DFT results

At the transition-state theory on optB88-vdW//r²SCAN+rVV10 level, GeCl4 adsorbed on amorphous HfO2 with 6.7 OH per nm² (1.19 nm² cell) (remark: not checked against measurements; one patch of a glass that a learned potential made) shows an Arrhenius activation energy E_a,des for desorption of the intact molecule, T = 250 °C of 1.06 eV, a common logarithm of k_des in s⁻¹ for the molecularly adsorbed species leaving intact at 150 °C of 5.2, a common logarithm of k_des in s⁻¹ for the molecularly adsorbed species leaving intact at 250 °C of 7.6, a common logarithm of k_des in s⁻¹ for the molecularly adsorbed species leaving intact at 350 °C of 9.2 and a common logarithm of k_des in s⁻¹ for the molecularly adsorbed species leaving intact at 450 °C of 10.4.